First-principles data

We ran rev-vdW-DF2 on Ti(N(CH3)2) adsorbed on Si-terminated C54-TiSi2(111) and found that its shortest bond from adsorbate Ti to surface Si is 2.59 Å, its shortest bond from adsorbate Ti to surface Ti is 2.73 Å, its Ti-C bond length within the adsorbate is 2.64 Å, its Ti-N bond length within the adsorbate is 1.88 Å and its longest C-N bond length within the adsorbate is 1.45 Å. When TiCpCl2 adsorbed on Si-terminated TiSi(210) (axes b < c < a) is calculated with rev-vdW-DF2, the shortest bond from adsorbate Ti to surface Si is 2.57 Å, the shortest bond from adsorbate Ti to surface Ti is 3.25 Å, the shortest bond from adsorbate Cl to surface Ti is 2.40 Å, the longest Ti-C bond length within the adsorbate is 2.39 Å, the longest C-C bond length within the adsorbate is 1.43 Å and the longest Ti-Cl bond length within the adsorbate is 2.43 Å.